DFT results

According to r2SCAN, Ge on the Y site paired with Hf on the Y site in cubic yttrium sesquioxide in Ia-3 has a metastable trap level E$_t$ − E$_v$ (2+/+) of 2.93 eV and a metastable trap level E$_t$ − E$_v$ (+/0) of 2.22 eV.
At the DD-RSH-CAM level, Sn on the Zr site in baddeleyite (zirconium(IV) oxide) shows a trap level E$_t$ − E$_v$ (0/2-) of 5.00 eV and a trap depth E$_c$ − E$_t$ (0/2-) of 1.28 eV.
According to HSE06, the (001) surface of BaY2CuO5 in Pnma (ending in Ba over O, from the bulk band edges) has a conduction band minimum below the vacuum level of 1.1 eV.
According to r²SCAN+rVV10, the (100) Sr$_2$CaSbN surface in P4/mmm (outermost layer half a plane of SrCaN, subsurface SrSb) has a surface formation energy of 1.1 J/m².
According to r²SCAN+rVV10, the (110) pyrite-type magnesium ditelluride surface (outermost layer Te, subsurface Mg (out of Mg$_2$Te$_2$) and Te, from the bulk band edges) has an ionization energy of 5.5 eV.
According to r2SCAN, the (10-10) GaAl$_2$C surface in P6$_3$/mmc (outermost layer Ga (out of GaAl$_2$), subsurface 2 Al (out of GaAl$_2$) and 2 C) has a surface formation energy of 1.1 J/m².
According to r²SCAN with HSE06 band edges, Sc vacancy in CaSc2TiO6 in R3 (site 3a at 0 0 0.72) (remark: further charges may be stable) has a zero-phonon line (ZPL) for electron capture at q = 0 of 3.60 eV, a reorganization energy for electron capture by the q = 0 defect of 1.32 eV, a mean phonon energy E$_{ph}$ for capture of an electron by the 0 charge state of 89 meV, a lower-bound Huang-Rhys factor for capture of an electron by the defect with charge 0 of 14.8, a classical energy barrier to non-radiative electron capture by the defect in charge state 0 of 0.99 eV and a luminescence peak if a centre of charge 0 captures an electron radiatively of 2.29 eV.
According to r2SCAN, a dilute As dopant in NaCl-type erbium monophosphide (remark: it replaces P; with a chemical potential of -3.74 eV for the replaced atom) has an impurity solution energy relative to its pure element of -3.56 eV.
At the r2SCAN level, the (001) CuMg$_2$(PO$_4$)$_2$ surface in P-1 (outermost layer O, subsurface O and Mg, from the bulk band edges) shows an ionization energy of 7.3 eV.
At the r²SCAN+rVV10 level, Zr$_5$P$_2$S$_4$ in R-3m shows a strain ε of the layer when freed from the bulk of 0.0 %, an interlayer spacing in the crystal of 18.76 angstrom and a shortest interlayer contact distance d$_{min}$ of 3.59 angstrom.
According to r²SCAN with HSE06 band edges, Cl on O's site in GeAt4O12 in P-1 (site 2i at 0.16 0.24 0.88, in equilibrium with the phases into which the crystal would decompose) has a formation energy ΔE$_f$ with the Fermi level at the center of the bandgap of 1.63 eV.
According to r²SCAN+rVV10 with HSE06 band edges, P vacancy in CuP2Se in Pbca (site 8c at 0.2 0.52 1.0) (remark: further charges may be stable) has a photoluminescence linewidth at 300 K for recombination of a valence-band hole with the defect in charge state -2 of 0.30 eV.
According to r2SCAN, the (101) Ba$_2$PtO$_3$ surface in Immm (outermost layer Ba, subsurface O) (remark: The ionisation energy lies outside the usual range, so it may be wrong) has a direction-averaged surface stress (tensile positive) of 1.4 N/m.
According to HSE06, the (100) Ga$_3$AlP$_4$ surface in P-43m (outermost layer half a plane of Ga, subsurface 2 P, from the bulk band edges) has an ionization energy of 5.4 eV.
According to r2SCAN, a neutral vacant Pr site in PrV$_2$Al$_{20}$ in Fd-3m (Pr-rich chemical potentials) has a ΔE$_f$ of 2.4 eV.
At the r²SCAN with HSE06 band edges level, an In antisite on the Mo site in LiInMo$_3$O$_8$ in P3m1 (at the allowed chemical potentials that minimize its formation energy) (remark: further charges may be stable) shows a formation energy at the VBM for charge state +1 of 1.27 eV, a formation energy at the VBM for charge state 0 of 2.44 eV and a formation energy at the VBM for charge state -1 of 4.45 eV.